Relaxed structures from a DFT study of the etch step *Ni + *I → NiI(g) (the Ni is an adatom, and takes I from the terrace) on Ni(111) with 1.2 I per nm² on its terrace

They can include metastable forms and reference structures, such as a clean host or a free molecule. Learned potentials proposed many of the starting structures, and made any amorphous part.

A slab (1 I and 65 Ni atoms, net moment 50.9 μB), relaxed in r2SCAN+rVV10 with the first 32 atoms held:
66
Lattice="9.8011 0 0 -4.9006 8.488 0 0 0 20" pbc="T T F"
Ni 0 1.415 6
Ni 2.45 1.415 6
Ni 4.901 1.415 6
Ni 7.351 1.415 6
Ni -1.225 3.537 6
Ni 1.225 3.537 6
Ni 3.675 3.537 6
Ni 6.126 3.537 6
Ni -2.45 5.659 6
Ni 0 5.659 6
Ni 2.45 5.659 6
Ni 4.901 5.659 6
Ni -3.675 7.781 6
Ni -1.225 7.781 6
Ni 1.225 7.781 6
Ni 3.675 7.781 6
Ni 1.225 0.707 8.001
Ni 3.675 0.707 8.001
Ni 6.126 0.707 8.001
Ni 8.576 0.707 8.001
Ni 0 2.829 8.001
Ni 2.45 2.829 8.001
Ni 4.901 2.829 8.001
Ni 7.351 2.829 8.001
Ni -1.225 4.951 8.001
Ni 1.225 4.951 8.001
Ni 3.675 4.951 8.001
Ni 6.126 4.951 8.001
Ni -2.45 7.073 8.001
Ni 0 7.073 8.001
Ni 2.45 7.073 8.001
Ni 4.901 7.073 8.001
Ni 2.458 0 9.994
Ni 4.902 0.001 9.995
Ni -1.221 2.119 9.988
Ni 1.247 2.116 10.021
Ni 3.68 2.123 10.001
Ni 6.113 2.116 10.022
Ni 0.01 4.24 9.991
Ni 2.461 4.239 9.984
Ni 4.899 4.24 9.984
Ni 7.35 4.24 9.991
Ni -3.671 6.366 9.987
Ni -1.221 6.377 10.013
Ni 1.23 6.366 9.988
Ni 3.68 6.359 9.982
Ni -4.894 8.48 10
Ni 2.454 8.48 10
Ni -0.009 1.414 11.979
Ni 2.422 1.428 12.009
Ni 4.941 1.429 12.014
Ni 7.371 1.413 11.98
Ni -1.219 3.531 11.977
Ni 1.218 3.541 11.992
Ni 6.144 3.541 11.995
Ni 3.682 3.551 11.986
Ni -2.447 5.64 11.973
Ni 0.008 5.64 11.971
Ni 2.44 5.665 11.976
Ni 4.924 5.665 11.976
Ni -1.219 7.731 12.004
Ni -3.691 7.765 11.967
Ni 1.252 7.765 11.965
Ni 3.682 7.776 12.002
Ni 3.683 5.007 13.765
I 3.676 0.673 14.147

A slab (1 I and 65 Ni atoms, net moment 50.9 μB), relaxed in r2SCAN+rVV10 with the first 32 atoms held:
66
Lattice="9.8011 0 0 -4.9006 8.488 0 0 0 20" pbc="T T F"
Ni 0 1.415 6
Ni 2.45 1.415 6
Ni 4.901 1.415 6
Ni 7.351 1.415 6
Ni -1.225 3.537 6
Ni 1.225 3.537 6
Ni 3.675 3.537 6
Ni 6.126 3.537 6
Ni -2.45 5.659 6
Ni 0 5.659 6
Ni 2.45 5.659 6
Ni 4.901 5.659 6
Ni -3.675 7.781 6
Ni -1.225 7.781 6
Ni 1.225 7.781 6
Ni 3.675 7.781 6
Ni 1.225 0.707 8.001
Ni 3.675 0.707 8.001
Ni 6.126 0.707 8.001
Ni 8.576 0.707 8.001
Ni 0 2.829 8.001
Ni 2.45 2.829 8.001
Ni 4.901 2.829 8.001
Ni 7.351 2.829 8.001
Ni -1.225 4.951 8.001
Ni 1.225 4.951 8.001
Ni 3.675 4.951 8.001
Ni 6.126 4.951 8.001
Ni -2.45 7.073 8.001
Ni 0 7.073 8.001
Ni 2.45 7.073 8.001
Ni 4.901 7.073 8.001
Ni 0.007 0.001 10.003
Ni 4.903 0.002 9.994
Ni -1.206 2.115 10.006
Ni 1.224 2.115 9.999
Ni 3.67 2.118 9.98
Ni 6.131 2.114 9.999
Ni -2.445 4.239 9.989
Ni 0.008 4.238 9.986
Ni 2.455 4.237 9.977
Ni 4.903 4.249 9.987
Ni -3.671 6.373 10.001
Ni -1.219 6.365 9.994
Ni 1.236 6.358 10.001
Ni 3.677 6.367 10.011
Ni -2.456 8.486 10.001
Ni 2.464 8.479 10.003
Ni 0.004 1.434 12.042
Ni 2.484 1.411 11.972
Ni 4.909 1.413 11.996
Ni 7.336 1.423 11.968
Ni -1.224 3.546 11.969
Ni 3.702 3.545 11.974
Ni 6.137 3.534 11.976
Ni 1.221 3.553 11.972
Ni -2.432 5.643 11.971
Ni 2.447 5.644 11.999
Ni 4.912 5.63 11.965
Ni 0.004 5.656 11.977
Ni -3.645 7.76 12.011
Ni -1.205 7.772 11.973
Ni 1.217 7.774 11.979
Ni 3.655 7.764 12.016
Ni 2.461 2.847 13.753
I 4.914 8.433 14.184

A slab (1 I and 65 Ni atoms, net moment 50.9 μB), relaxed in r2SCAN+rVV10 with the first 32 atoms held:
66
Lattice="9.8011 0 0 -4.9006 8.488 0 0 0 20" pbc="T T F"
Ni 0 1.415 6
Ni 2.45 1.415 6
Ni 4.901 1.415 6
Ni 7.351 1.415 6
Ni -1.225 3.537 6
Ni 1.225 3.537 6
Ni 3.675 3.537 6
Ni 6.126 3.537 6
Ni -2.45 5.659 6
Ni 0 5.659 6
Ni 2.45 5.659 6
Ni 4.901 5.659 6
Ni -3.675 7.781 6
Ni -1.225 7.781 6
Ni 1.225 7.781 6
Ni 3.675 7.781 6
Ni 1.225 0.707 8.001
Ni 3.675 0.707 8.001
Ni 6.126 0.707 8.001
Ni 8.576 0.707 8.001
Ni 0 2.829 8.001
Ni 2.45 2.829 8.001
Ni 4.901 2.829 8.001
Ni 7.351 2.829 8.001
Ni -1.225 4.951 8.001
Ni 1.225 4.951 8.001
Ni 3.675 4.951 8.001
Ni 6.126 4.951 8.001
Ni -2.45 7.073 8.001
Ni 0 7.073 8.001
Ni 2.45 7.073 8.001
Ni 4.901 7.073 8.001
Ni 0.001 0.009 10.024
Ni 2.451 0.002 9.994
Ni -1.215 2.122 9.998
Ni 1.226 2.127 10.002
Ni 3.675 2.124 9.988
Ni 6.134 2.125 10
Ni -2.436 4.232 10.024
Ni 0.01 4.234 10.002
Ni 2.44 4.233 10.01
Ni 4.902 4.243 9.974
Ni -1.218 6.357 9.994
Ni 1.23 6.356 9.988
Ni 3.68 6.36 9.974
Ni 6.127 6.361 9.98
Ni 0.007 8.487 9.998
Ni 2.462 8.485 10
Ni 0.007 1.367 12.015
Ni 2.482 1.394 11.964
Ni 4.906 1.408 11.98
Ni 7.333 1.397 11.975
Ni 3.697 3.52 11.974
Ni 6.119 3.537 11.996
Ni -1.256 3.555 12.013
Ni 1.271 3.556 12.047
Ni -2.45 5.669 11.972
Ni 0.004 5.687 11.966
Ni 2.452 5.676 11.972
Ni 4.923 5.665 11.972
Ni -3.66 7.765 11.973
Ni -1.218 7.778 11.981
Ni 1.227 7.779 11.98
Ni 3.678 7.764 11.999
Ni 3.685 4.955 13.753
I -0.027 2.805 14.161

A molecule (1 I and 1 Ni atoms, net moment 1 μB), relaxed in r2SCAN+rVV10:
2
pbc="F F F"
Ni 1.005 0.57 -0.157
I -1.005 -0.57 0.157

A slab (1 I and 65 Ni atoms, net moment 51 μB), relaxed in r2SCAN+rVV10 with the first 32 atoms held:
66
Lattice="9.8011 0 0 -4.9006 8.488 0 0 0 20" pbc="T T F"
Ni 0 1.415 6
Ni 2.45 1.415 6
Ni 4.901 1.415 6
Ni 7.351 1.415 6
Ni -1.225 3.537 6
Ni 1.225 3.537 6
Ni 3.675 3.537 6
Ni 6.126 3.537 6
Ni -2.45 5.659 6
Ni 0 5.659 6
Ni 2.45 5.659 6
Ni 4.901 5.659 6
Ni -3.675 7.781 6
Ni -1.225 7.781 6
Ni 1.225 7.781 6
Ni 3.675 7.781 6
Ni 1.225 0.707 8.001
Ni 3.675 0.707 8.001
Ni 6.126 0.707 8.001
Ni 8.576 0.707 8.001
Ni 0 2.829 8.001
Ni 2.45 2.829 8.001
Ni 4.901 2.829 8.001
Ni 7.351 2.829 8.001
Ni -1.225 4.951 8.001
Ni 1.225 4.951 8.001
Ni 3.675 4.951 8.001
Ni 6.126 4.951 8.001
Ni -2.45 7.073 8.001
Ni 0 7.073 8.001
Ni 2.45 7.073 8.001
Ni 4.901 7.073 8.001
Ni 0.008 0.003 9.997
Ni 4.9 0.001 10.004
Ni -1.221 2.121 9.992
Ni 1.237 2.123 9.988
Ni 3.685 2.116 9.981
Ni 6.115 2.111 10.018
Ni -2.446 4.241 9.992
Ni 0.004 4.245 9.983
Ni 2.453 4.235 9.989
Ni 4.902 4.238 9.986
Ni -3.671 6.364 9.993
Ni -1.216 6.382 10.028
Ni 1.23 6.363 10.002
Ni 3.675 6.359 10.005
Ni -2.439 8.481 9.983
Ni 2.449 8.484 9.994
Ni 2.408 1.4 11.921
Ni -0.007 1.415 11.993
Ni 4.935 1.424 12.032
Ni 7.371 1.414 11.976
Ni -1.219 3.534 11.975
Ni 1.22 3.548 11.997
Ni 6.142 3.547 11.973
Ni 3.691 3.553 11.965
Ni -2.45 5.647 11.983
Ni 0.007 5.642 11.982
Ni 2.457 5.647 12.01
Ni 4.907 5.654 11.98
Ni -3.692 7.761 11.964
Ni -1.229 7.763 12.041
Ni 1.253 7.761 11.972
Ni 3.681 7.776 11.985
Ni 2.557 2.711 13.771
I 3.978 0.643 14.347

A slab (1 I and 65 Ni atoms, net moment 51 μB), relaxed in r2SCAN+rVV10 with the first 32 atoms held:
66
Lattice="9.8011 0 0 -4.9006 8.488 0 0 0 20" pbc="T T F"
Ni 0 1.415 6
Ni 2.45 1.415 6
Ni 4.901 1.415 6
Ni 7.351 1.415 6
Ni -1.225 3.537 6
Ni 1.225 3.537 6
Ni 3.675 3.537 6
Ni 6.126 3.537 6
Ni -2.45 5.659 6
Ni 0 5.659 6
Ni 2.45 5.659 6
Ni 4.901 5.659 6
Ni -3.675 7.781 6
Ni -1.225 7.781 6
Ni 1.225 7.781 6
Ni 3.675 7.781 6
Ni 1.225 0.707 8.001
Ni 3.675 0.707 8.001
Ni 6.126 0.707 8.001
Ni 8.576 0.707 8.001
Ni 0 2.829 8.001
Ni 2.45 2.829 8.001
Ni 4.901 2.829 8.001
Ni 7.351 2.829 8.001
Ni -1.225 4.951 8.001
Ni 1.225 4.951 8.001
Ni 3.675 4.951 8.001
Ni 6.126 4.951 8.001
Ni -2.45 7.073 8.001
Ni 0 7.073 8.001
Ni 2.45 7.073 8.001
Ni 4.901 7.073 8.001
Ni 2.455 0.002 9.995
Ni -1.217 2.118 9.999
Ni 1.243 2.114 10.003
Ni 3.68 2.114 9.97
Ni 6.126 2.128 10.011
Ni 0.007 4.238 9.995
Ni 2.449 4.247 9.968
Ni 4.911 4.245 9.986
Ni 7.347 4.234 10.002
Ni -1.23 6.367 10.01
Ni 1.23 6.367 9.989
Ni 3.695 6.355 10.017
Ni 6.126 6.362 10.011
Ni -4.89 8.484 9.996
Ni 0.004 8.487 9.984
Ni 2.457 8.485 9.99
Ni 3.641 3.551 11.887
Ni 0.016 1.41 11.985
Ni 2.466 1.408 12.029
Ni 4.924 1.383 11.959
Ni 7.378 1.398 11.979
Ni -1.201 3.527 11.975
Ni 1.226 3.535 11.982
Ni 6.141 3.513 12.036
Ni -2.421 5.664 11.978
Ni 0.009 5.655 11.983
Ni 2.438 5.668 11.966
Ni -3.663 7.792 11.985
Ni -1.215 7.777 11.993
Ni 1.235 7.775 11.973
Ni 3.685 7.783 11.982
Ni 4.9 5.658 12.051
Ni 3.939 2.372 13.77
I 5.367 4.411 14.39

A slab (1 I and 65 Ni atoms, net moment 51 μB), relaxed in r2SCAN+rVV10 with the first 32 atoms held:
66
Lattice="9.8011 0 0 -4.9006 8.488 0 0 0 20" pbc="T T F"
Ni 0 1.415 6
Ni 2.45 1.415 6
Ni 4.901 1.415 6
Ni 7.351 1.415 6
Ni -1.225 3.537 6
Ni 1.225 3.537 6
Ni 3.675 3.537 6
Ni 6.126 3.537 6
Ni -2.45 5.659 6
Ni 0 5.659 6
Ni 2.45 5.659 6
Ni 4.901 5.659 6
Ni -3.675 7.781 6
Ni -1.225 7.781 6
Ni 1.225 7.781 6
Ni 3.675 7.781 6
Ni 1.225 0.707 8.001
Ni 3.675 0.707 8.001
Ni 6.126 0.707 8.001
Ni 8.576 0.707 8.001
Ni 0 2.829 8.001
Ni 2.45 2.829 8.001
Ni 4.901 2.829 8.001
Ni 7.351 2.829 8.001
Ni -1.225 4.951 8.001
Ni 1.225 4.951 8.001
Ni 3.675 4.951 8.001
Ni 6.126 4.951 8.001
Ni -2.45 7.073 8.001
Ni 0 7.073 8.001
Ni 2.45 7.073 8.001
Ni 4.901 7.073 8.001
Ni -1.22 2.118 10
Ni 1.23 2.118 9.979
Ni 3.681 2.118 9.999
Ni 6.132 2.116 9.995
Ni -2.439 4.238 10
Ni 0.012 4.241 9.987
Ni 2.449 4.24 9.986
Ni 4.901 4.238 10
Ni -3.67 6.361 9.994
Ni -1.216 6.364 9.985
Ni 1.231 6.371 9.992
Ni 3.678 6.365 9.984
Ni -2.439 8.485 9.999
Ni 0.016 8.479 10.011
Ni 2.447 8.48 10.01
Ni 4.9 8.485 10.002
Ni -0.018 5.638 11.949
Ni 2.484 5.636 11.943
Ni 0.011 1.412 11.978
Ni 2.452 1.411 11.977
Ni 4.901 1.423 11.977
Ni 7.364 1.425 11.978
Ni -1.215 3.528 12.004
Ni 1.231 3.518 11.992
Ni 3.68 3.528 12.001
Ni 6.132 3.535 11.983
Ni -2.45 5.653 11.974
Ni 4.915 5.653 11.974
Ni -3.668 7.775 11.982
Ni -1.233 7.777 11.973
Ni 3.697 7.777 11.977
Ni 1.232 7.784 12.069
Ni 1.239 5.092 13.778
I 1.314 7.438 14.619
